At the DFT (r2SCAN) level, inverse Heusler Fe₂CoGe shows an atomic volume of 11.5 Å³ per atom. According to DFT (PBEsol), TaV₂Ni (Ama2) has an atomic volume of 13.5 Å³ per atom.